{"compound": "ordered BaMg0.5Zn0.5", "space_group": "P4/mmm, tetragonal", "method": "r2SCAN", "Ba 5p electron count per atom (filled states)": 6.0, "barycentre of the filled part of the Ba 5p band referenced to the Fermi energy [eV]": -14.17, "Zn 3d electron count per atom (filled states)": 10, "barycentre of the filled part of the Zn 3d band referenced to the Fermi energy [eV]": -7.19}
{"compound": "AgAl5Se8", "space_group": "C2, monoclinic", "method": "r2SCAN", "Ag 4d electron count per atom (filled states)": 9.8, "mean energy of the filled silver 4d states measured from the valence band edge [eV]": -2.83, "Al 3p electron count per atom (filled states)": 1.6, "Se 4p electron count per atom (filled states)": 4.6, "mean energy of the filled selenium 4p states measured from the valence band edge [eV]": -2.82}
{"compound": "AuSn3Se2", "space_group": "I4/mmm", "method": "r2SCAN+rVV10", "Au 5d electron count per atom (filled states)": 9.6, "barycentre of the filled part of the Au 5d band referenced to the Fermi energy [eV]": -4.95, "Sn 5s electron count per atom (filled states)": 1.8, "barycentre of the filled part of the Sn 5s band referenced to the Fermi energy [eV]": -6.64, "Sn 5p electron count per atom (filled states)": 2.1, "Se 4p electron count per atom (filled states)": 4.4}
{"compound": "CrAl2", "space_group": "Cmcm", "method": "r2SCAN", "Cr 3d electron count per atom (filled states)": 5.4, "barycentre of the filled part of the Cr 3d band referenced to the Fermi energy [eV]": -2.05, "Al 3p electron count per atom (filled states)": 2.2, "barycentre of the filled part of the Al 3p band referenced to the Fermi energy [eV]": -4.15}
{"compound": "Cr3Si-type Nb3Si", "method": "r2SCAN", "Nb 4d electron count per atom (filled states)": 4.3, "barycentre of the filled part of the Nb 4d band referenced to the Fermi energy [eV]": -1.97, "Si 3p electron count per atom (filled states)": 2.8, "barycentre of the filled part of the Si 3p band referenced to the Fermi energy [eV]": -3.29}
{"compound": "Sr3CoN3", "space_group": "P63/m", "method": "r2SCAN", "Co 3d electron count per atom (filled states)": 7.2, "mean energy of the filled cobalt 3d states measured from the valence band edge [eV]": -3.63, "N 2p electron count per atom (filled states)": 4.6, "mean energy of the filled nitrogen 2p states measured from the valence band edge [eV]": -2.46}
{"compound": "Mg3In3Sn", "space_group": "P63/m", "method": "r2SCAN", "In 5s electron count per atom (filled states)": 1.5, "barycentre of the filled part of the In 5s band referenced to the Fermi energy [eV]": -4.92, "In 5p electron count per atom (filled states)": 2.3, "barycentre of the filled part of the In 5p band referenced to the Fermi energy [eV]": -3.25, "Sn 5s electron count per atom (filled states)": 1.6, "barycentre of the filled part of the Sn 5s band referenced to the Fermi energy [eV]": -6.59}
{"compound": "YPt2In", "space_group": "P63/mmc, hexagonal", "method": "r2SCAN", "In 5p electron count per atom (filled states)": 2.1, "barycentre of the filled part of the In 5p band referenced to the Fermi energy [eV]": -3.49}
{"compound": "HfCrCo", "space_group": "Amm2, orthorhombic", "method": "r2SCAN", "Hf 5d electron count per atom (filled states)": 3.1, "barycentre of the filled part of the Hf 5d band referenced to the Fermi energy [eV]": -2.20, "Cr 3d electron count per atom (filled states)": 5.2, "barycentre of the filled part of the Cr 3d band referenced to the Fermi energy [eV]": -1.88, "Co 3d electron count per atom (filled states)": 7.7, "barycentre of the filled part of the Co 3d band referenced to the Fermi energy [eV]": -2.49}
{"compound": "Ta4Ga2N", "space_group": "Pbam, orthorhombic", "method": "r2SCAN", "Ta 5d electron count per atom (filled states)": 3.8, "barycentre of the filled part of the Ta 5d band referenced to the Fermi energy [eV]": -2.55, "Ga 4s electron count per atom (filled states)": 1.1, "barycentre of the filled part of the Ga 4s band referenced to the Fermi energy [eV]": -7.02, "Ga 4p electron count per atom (filled states)": 2.3, "barycentre of the filled part of the Ga 4p band referenced to the Fermi energy [eV]": -3.27}
{"compound": "Er4YAl15", "space_group": "R-3m, rhombohedral", "method": "r2SCAN", "Er 5d electron count per atom (filled states)": 2.7, "barycentre of the filled part of the Er 5d band referenced to the Fermi energy [eV]": -2.48, "Y 4d electron count per atom (filled states)": 2.6, "barycentre of the filled part of the Y 4d band referenced to the Fermi energy [eV]": -2.39, "Al 3p electron count per atom (filled states)": 2.0, "barycentre of the filled part of the Al 3p band referenced to the Fermi energy [eV]": -3.33}
{"compound": "AsTe2", "space_group": "P21, monoclinic", "method": "r2SCAN+rVV10", "As 4s electron count per atom (filled states)": 1.9, "mean energy of the filled arsenic 4s states measured from the valence band edge [eV]": -10.62, "As 4p electron count per atom (filled states)": 3.1, "mean energy of the filled arsenic 4p states measured from the valence band edge [eV]": -3.62, "Te 5s electron count per atom (filled states)": 1.9, "mean energy of the filled tellurium 5s states measured from the valence band edge [eV]": -10.89}
{"compound": "MnCrVO4", "space_group": "Imma, orthorhombic", "method": "r2SCAN+U", "O 2p electron count per atom (filled states)": 5.1, "mean energy of the filled oxygen 2p states measured from the valence band edge [eV]": -4.62}
{"compound": "Sr2Al2Ge3", "space_group": "C2/m, monoclinic", "method": "r2SCAN", "Al 3p electron count per atom (filled states)": 2.0, "barycentre of the filled part of the Al 3p band referenced to the Fermi energy [eV]": -3.96, "Ge 4s electron count per atom (filled states)": 1.5, "barycentre of the filled part of the Ge 4s band referenced to the Fermi energy [eV]": -8.03, "Ge 4p electron count per atom (filled states)": 3.5, "barycentre of the filled part of the Ge 4p band referenced to the Fermi energy [eV]": -2.02}
{"compound": "Hf3Pd4Sb4", "space_group": "Pm, monoclinic", "method": "r2SCAN", "Hf 5d electron count per atom (filled states)": 3.1, "barycentre of the filled part of the Hf 5d band referenced to the Fermi energy [eV]": -2.83, "Pd 4d electron count per atom (filled states)": 9.3, "barycentre of the filled part of the Pd 4d band referenced to the Fermi energy [eV]": -3.75, "Sb 5s electron count per atom (filled states)": 1.5, "barycentre of the filled part of the Sb 5s band referenced to the Fermi energy [eV]": -10.37}
{"compound": "MgGa14Sn", "space_group": "Amm2, orthorhombic", "method": "r2SCAN", "Ga 4s electron count per atom (filled states)": 1.2, "barycentre of the filled part of the Ga 4s band referenced to the Fermi energy [eV]": -5.69, "Ga 4p electron count per atom (filled states)": 1.9, "barycentre of the filled part of the Ga 4p band referenced to the Fermi energy [eV]": -4.00, "Sn 5s electron count per atom (filled states)": 1.3, "barycentre of the filled part of the Sn 5s band referenced to the Fermi energy [eV]": -6.94}
{"compound": "Pd2Cu2As", "space_group": "C2/c, monoclinic", "method": "r2SCAN", "As 4p electron count per atom (filled states)": 3.6, "barycentre of the filled part of the As 4p band referenced to the Fermi energy [eV]": -5.04}
{"compound": "MgAgGa", "space_group": "I4mm", "method": "r2SCAN", "Ag 4d electron count per atom (filled states)": 9.8, "barycentre of the filled part of the Ag 4d band referenced to the Fermi energy [eV]": -5.75, "Ga 4s electron count per atom (filled states)": 1.6, "barycentre of the filled part of the Ga 4s band referenced to the Fermi energy [eV]": -6.42, "Ga 4p electron count per atom (filled states)": 2.9, "barycentre of the filled part of the Ga 4p band referenced to the Fermi energy [eV]": -3.25}
{"compound": "CsSCN", "space_group": "Pnma, orthorhombic", "method": "r2SCAN+rVV10", "Cs 5p electron count per atom (filled states)": 6.0, "mean energy of the filled cesium 5p states measured from the valence band edge [eV]": -6.91, "C 2p electron count per atom (filled states)": 2.2, "mean energy of the filled carbon 2p states measured from the valence band edge [eV]": -3.63, "N 2p electron count per atom (filled states)": 3.7, "mean energy of the filled nitrogen 2p states measured from the valence band edge [eV]": -2.78}
{"compound": "Zr2Ti", "space_group": "Pnma, orthorhombic", "method": "r2SCAN", "Zr 4d electron count per atom (filled states)": 3.1, "barycentre of the filled part of the Zr 4d band referenced to the Fermi energy [eV]": -1.63, "Ti 3d electron count per atom (filled states)": 2.9, "barycentre of the filled part of the Ti 3d band referenced to the Fermi energy [eV]": -1.27}
{"compound": "Zn2FeSbO6", "space_group": "R3, rhombohedral", "method": "r2SCAN+U", "Sb 5p electron count per atom (filled states)": 1.1, "mean energy of the filled antimony 5p states measured from the valence band edge [eV]": -4.94, "O 2p electron count per atom (filled states)": 5.2, "mean energy of the filled oxygen 2p states measured from the valence band edge [eV]": -2.73}
{"compound": "CuNiTeO6", "space_group": "P42nm, tetragonal", "method": "r2SCAN+U", "Cu 3d electron count per atom (filled states)": 8.9, "barycentre of the filled part of the Cu 3d band referenced to the Fermi energy [eV]": -4.85, "Ni 3d electron count per atom (filled states)": 8.0, "barycentre of the filled part of the Ni 3d band referenced to the Fermi energy [eV]": -3.52, "Te 5s electron count per atom (filled states)": 0.7, "barycentre of the filled part of the Te 5s band referenced to the Fermi energy [eV]": -10.18}
{"compound": "La2Pt4Zn3Sn", "space_group": "P-4m2", "method": "r2SCAN", "Zn 3d electron count per atom (filled states)": 10, "barycentre of the filled part of the Zn 3d band referenced to the Fermi energy [eV]": -7.35, "Sn 5s electron count per atom (filled states)": 1.5, "barycentre of the filled part of the Sn 5s band referenced to the Fermi energy [eV]": -7.88, "Sn 5p electron count per atom (filled states)": 3.0, "barycentre of the filled part of the Sn 5p band referenced to the Fermi energy [eV]": -3.42}
{"compound": "C12H16Cl2N2Si", "space_group": "P-1", "method": "r2SCAN+rVV10", "N 2p electron count per atom (filled states)": 3.4, "mean energy of the filled nitrogen 2p states measured from the valence band edge [eV]": -4.80, "H 1s electron count per atom (filled states)": 0.7, "mean energy of the filled hydrogen 1s states measured from the valence band edge [eV]": -4.51, "Si 3p electron count per atom (filled states)": 1.8, "mean energy of the filled silicon 3p states measured from the valence band edge [eV]": -3.28}
{"compound": "cubic TiS2", "space_group": "Fd-3m, cubic", "method": "r2SCAN", "Ti 3d electron count per atom (filled states)": 2.6, "S 3p electron count per atom (filled states)": 4.5, "barycentre of the filled part of the S 3p band referenced to the Fermi energy [eV]": -2.87}
{"compound": "La2NiIn", "space_group": "P4/mmm, tetragonal", "method": "r2SCAN", "La 5d electron count per atom (filled states)": 2.3, "barycentre of the filled part of the La 5d band referenced to the Fermi energy [eV]": -1.94, "La 4f electron count per atom (filled states)": 0.2, "barycentre of the filled part of the La 4f band referenced to the Fermi energy [eV]": -1.31, "Ni 3d electron count per atom (filled states)": 8.9, "barycentre of the filled part of the Ni 3d band referenced to the Fermi energy [eV]": -1.71}
{"compound": "C10H9AgF3N3O3S", "space_group": "P-1, triclinic", "method": "r2SCAN+rVV10", "F 2p electron count per atom (filled states)": 5.1, "mean energy of the filled fluorine 2p states measured from the valence band edge [eV]": -6.15}
{"compound": "Y3IrPt2Zn3", "space_group": "P-62m, hexagonal", "method": "r2SCAN", "Y 4d electron count per atom (filled states)": 2.2, "barycentre of the filled part of the Y 4d band referenced to the Fermi energy [eV]": -2.89, "Ir 5d electron count per atom (filled states)": 8.5, "barycentre of the filled part of the Ir 5d band referenced to the Fermi energy [eV]": -2.49, "Pt 5d electron count per atom (filled states)": 9.1, "barycentre of the filled part of the Pt 5d band referenced to the Fermi energy [eV]": -3.63}
{"compound": "BaCuAs2", "space_group": "Fmm2", "method": "r2SCAN", "As 4p electron count per atom (filled states)": 4.1, "barycentre of the filled part of the As 4p band referenced to the Fermi energy [eV]": -2.57}
{"compound": "C18H18O4S2", "space_group": "C2, monoclinic", "method": "r2SCAN+rVV10", "S 3p electron count per atom (filled states)": 3.9, "mean energy of the filled sulfur 3p states measured from the valence band edge [eV]": -2.85}
{"compound": "La2AuGe", "space_group": "P21/m, monoclinic", "method": "r2SCAN", "La 5d electron count per atom (filled states)": 2.1, "barycentre of the filled part of the La 5d band referenced to the Fermi energy [eV]": -2.17, "La 4f electron count per atom (filled states)": 0.2, "barycentre of the filled part of the La 4f band referenced to the Fermi energy [eV]": -1.77, "Au 5d electron count per atom (filled states)": 9.5, "barycentre of the filled part of the Au 5d band referenced to the Fermi energy [eV]": -5.08}
{"compound": "LaZr3N4", "space_group": "P63/mmc, hexagonal", "method": "r2SCAN", "N 2p electron count per atom (filled states)": 4.1, "barycentre of the filled part of the N 2p band referenced to the Fermi energy [eV]": -4.64}